Calculated properties

According to PET-OMAD-S (machine-learned potential), CdZn<sub>5</sub>Se<sub>2</sub>Te<sub>4</sub> (space group P3m1, No. 156) (remark: without LO-TO splitting) has a maximum zone-center phonon frequency (no LO-TO splitting) of 224 1/cm.
At the LDA level, NiCu2 (space group P-3m1) (+2.25% uniaxial strain along [11-20]) (remark: without LO-TO splitting) shows a maximum zone-center phonon frequency (no LO-TO splitting) of 274 1/cm.
At the HSE06 level, BaMgAl (space group I4/mmm, No. 139) (remark: without LO-TO splitting) shows a maximum zone-center phonon frequency (no LO-TO splitting) of 285 1/cm.
According to r²SCAN+D3(BJ), NbS2IBr (space group P-1) (remark: without LO-TO splitting) has a maximum zone-center phonon frequency (no LO-TO splitting) of 593 1/cm.
According to PBEsol, Sr<sub>2</sub>GaO<sub>4</sub> (space group I4/mmm, No. 139) (remark: without LO-TO splitting) has a maximum zone-center phonon frequency (no LO-TO splitting) of 612 1/cm.
At the PBEsol level, CaSbNO<sub>2</sub> (space group Ima2, No. 46) (remark: without LO-TO splitting) shows a maximum zone-center phonon frequency (no LO-TO splitting) of 838 1/cm.
According to r2SCAN, MnFe2CuN (space group P4/mmm) (remark: without LO-TO splitting) has a maximum zone-center phonon frequency (no LO-TO splitting) of 755 1/cm.
At the r2SCAN level, TiIrCoGe (space group I-4m2, No. 119) (uniaxial strain ∥ [001]: +1%) (remark: without LO-TO splitting) shows a maximum zone-center phonon frequency (no LO-TO splitting) of 299 1/cm.
At the PBEsol level, CaCu2SiS4 (space group I-42m) (+1.6% uniaxial strain along [100], other dimensions held) (remark: without LO-TO splitting) shows a maximum zone-center phonon frequency (no LO-TO splitting) of 501 1/cm.
According to PBEsol, Ca<sub>2</sub>OSe (space group I-42d, No. 122) (remark: without LO-TO splitting) has a maximum zone-center phonon frequency (no LO-TO splitting) of 429 1/cm.
According to PBEsol, Mg<sub>3</sub>Y<sub>2</sub>O<sub>6</sub> (space group R3m, No. 160) (remark: without LO-TO splitting) has a maximum zone-center phonon frequency (no LO-TO splitting) of 689 1/cm.
At the PET-OMat-S (machine-learned potential) level, bismuth tetratitanate (space group C2/m, No. 12) ((001) biaxial strain, ε = -1%) (remark: without LO-TO splitting) shows a maximum zone-center phonon frequency (no LO-TO splitting) of 858 1/cm.